Computed values

GaS3Y (Ama2) by r2SCAN and r2SCAN+rVV10 -> refractive index na (E ∥ a) 2.338, refractive index for light polarized along the b axis 2.038, n (E ∥ c) 2.332
TaSb3O8 (Pc) by DFT-r2SCAN -> index of refraction (polarization at polar angle 87° from z, azimuth 180° from x) 2.163, index of refraction (polarization at polar angle 3° from z, azimuth 0° from x) 2.269, refractive index for light polarized along the b axis 2.291
Mg2ZnS3 (Cc) by DFT-r2SCAN -> refractive index for light polarized along the b axis 2.056, index of refraction (polarization at polar angle 64° from z, azimuth 0° from x) 2.057, index of refraction (polarization at polar angle 26° from z, azimuth 180° from x) 2.066
potassium calcium carbonate fluoride (P-6m2) by DFT-r2SCAN -> n (E ⊥ c) 1.564, n (E ∥ c) 1.448
P2S6Ti (Fdd2) by DFT-r2SCAN -> refractive index na (E ∥ a) 2.140, refractive index for light polarized along the b axis 2.390, n (E ∥ c) 2.718
Cu3S3Sb (P2_12_12_1) by DFT-r2SCAN -> refractive index na (E ∥ a) 3.078, refractive index for light polarized along the b axis 2.853, n (E ∥ c) 3.205
Ag2BaGeS3Se (Cm) by r2SCAN and r2SCAN+rVV10 -> index of refraction (polarization at polar angle 87° from z, azimuth 180° from x) 2.358, refractive index for light polarized along the b axis 2.584, index of refraction (polarization at polar angle 3° from z, azimuth 0° from x) 2.611
LaScSe6Y2 (R3) by DFT-r2SCAN -> n (E ⊥ c) 2.608, n (E ∥ c) 2.603
SrTa4O11 (P6322) by DFT-r2SCAN -> n (E ⊥ c) 2.164, n (E ∥ c) 2.226
bismuth titanate (Aea2) by DFT-r2SCAN -> refractive index na (E ∥ a) 2.561, refractive index for light polarized along the b axis 2.459, n (E ∥ c) 2.468 [measured: Bi4Ti3O12 (phase not stated): refractive index = 2.59 (single crystal)]
Al2Se2Te (I4_1md) by r2SCAN and r2SCAN+rVV10 -> n (E ⊥ c) 2.361, n (E ∥ c) 2.299
ordered MgTe0.5S0.5 (I-42d) by DFT-r2SCAN -> n (E ⊥ c) 2.124, n (E ∥ c) 2.130
Sr3GeS4 (Pmn21) by DFT-r2SCAN -> refractive index na (E ∥ a) 2.338, refractive index for light polarized along the b axis 2.251, n (E ∥ c) 2.255
O7SbSc3 (C222_1) by DFT-r2SCAN -> refractive index na (E ∥ a) 2.094, refractive index for light polarized along the b axis 2.105, n (E ∥ c) 2.085
Ag4CdGe2S7 (Cc) by DFT-r2SCAN -> refractive index for light polarized along the b axis 2.535, index of refraction (polarization at polar angle 44° from z, azimuth 180° from x) 2.553, index of refraction (polarization at polar angle 46° from z, azimuth 0° from x) 2.634
GaLaSe2 (Cm) by r2SCAN and r2SCAN+rVV10 -> index of refraction (polarization at polar angle 3° from z, azimuth 0° from x) 3.248, index of refraction (polarization at polar angle 87° from z, azimuth 180° from x) 3.342, refractive index for light polarized along the b axis 3.586